Computed values

1. Sr<sub>4</sub>GaSi<sub>3</sub> [No. 25]: PBEsol resistivity–mean free path product 43.8 10⁻¹⁶ Ω m², ρλ along the best axis 28.9 10⁻¹⁶ Ω m², worst-axis ρλ product 230.6 10⁻¹⁶ Ω m², transport spin polarisation P<sub>t</sub> (negative for minority spin) 0.00 %
2. MgIn<sub>5</sub>O<sub>8</sub> [No. 216]: r²SCAN resistivity–mean free path product 43.3 10⁻¹⁶ Ω m², ρλ along the best axis 43.3 10⁻¹⁶ Ω m², worst-axis ρλ product 43.3 10⁻¹⁶ Ω m², transport spin polarisation P<sub>t</sub> (negative for minority spin) 0.00 %
3. Mn<sub>3</sub>FeCo<sub>4</sub> [No. 123]: r²SCAN resistivity–mean free path product 12.4 10⁻¹⁶ Ω m², ρλ along the best axis 11.8 10⁻¹⁶ Ω m², worst-axis ρλ product 14.0 10⁻¹⁶ Ω m², transport spin polarisation P<sub>t</sub> (negative for minority spin) 85 %
4. LiCa3Sb [Cmcm]: r²SCAN resistivity–mean free path product 28.7 10⁻¹⁶ Ω m², ρλ along the best axis 25.8 10⁻¹⁶ Ω m², worst-axis ρλ product 36.8 10⁻¹⁶ Ω m², transport spin polarisation P<sub>t</sub> (negative for minority spin) 0.00 %
5. Ti<sub>4</sub>N<sub>3</sub> [No. 166]: r²SCAN resistivity–mean free path product 13.7 10⁻¹⁶ Ω m², ρλ along the best axis 11.3 10⁻¹⁶ Ω m², worst-axis ρλ product 15.2 10⁻¹⁶ Ω m², transport spin polarisation P<sub>t</sub> (negative for minority spin) 0.00 %
6. TaV2W2Si10 [I4/mmm]: r²SCAN resistivity–mean free path product 21.3 10⁻¹⁶ Ω m², ρλ along the best axis 15.9 10⁻¹⁶ Ω m², worst-axis ρλ product 65.8 10⁻¹⁶ Ω m², transport spin polarisation P<sub>t</sub> (negative for minority spin) 0.00 %
7. MAX-phase Ta<sub>2</sub>GaC: r²SCAN resistivity–mean free path product 13.0 10⁻¹⁶ Ω m², ρλ along the best axis 9.9 10⁻¹⁶ Ω m², worst-axis ρλ product 34.1 10⁻¹⁶ Ω m², transport spin polarisation P<sub>t</sub> (negative for minority spin) 0.00 %
8. TaSe<sub>5</sub> [No. 63]: r²SCAN+D4 resistivity–mean free path product 30.9 10⁻¹⁶ Ω m², ρλ along the best axis 19.9 10⁻¹⁶ Ω m², worst-axis ρλ product 627.2 10⁻¹⁶ Ω m², transport spin polarisation P<sub>t</sub> (negative for minority spin) 0.00 %
9. La3Cr2N6 [I4/mmm]: r²SCAN resistivity–mean free path product 23.0 10⁻¹⁶ Ω m², ρλ along the best axis 15.4 10⁻¹⁶ Ω m², transport spin polarisation P<sub>t</sub> (negative for minority spin) 0.00 %
10. Sr<sub>2</sub>N [No. 166]: r²SCAN resistivity–mean free path product 37.4 10⁻¹⁶ Ω m², ρλ along the best axis 26.1 10⁻¹⁶ Ω m², worst-axis ρλ product 279.6 10⁻¹⁶ Ω m², transport spin polarisation P<sub>t</sub> (negative for minority spin) 0.00 %
11. ScHf4TaGe4 [Pm]: r²SCAN resistivity–mean free path product 16.7 10⁻¹⁶ Ω m², ρλ along the best axis 14.6 10⁻¹⁶ Ω m², worst-axis ρλ product 19.2 10⁻¹⁶ Ω m², transport spin polarisation P<sub>t</sub> (negative for minority spin) 0.00 %
12. Hf3AlC [Cmcm]: r²SCAN resistivity–mean free path product 14.3 10⁻¹⁶ Ω m², ρλ along the best axis 7.7 10⁻¹⁶ Ω m², worst-axis ρλ product 35.4 10⁻¹⁶ Ω m², transport spin polarisation P<sub>t</sub> (negative for minority spin) 0.00 %
13. SrCu<sub>2</sub>Sb<sub>2</sub> [No. 129]: r²SCAN resistivity–mean free path product 19.5 10⁻¹⁶ Ω m², ρλ along the best axis 14.7 10⁻¹⁶ Ω m², worst-axis ρλ product 54.3 10⁻¹⁶ Ω m², transport spin polarisation P<sub>t</sub> (negative for minority spin) 0.00 %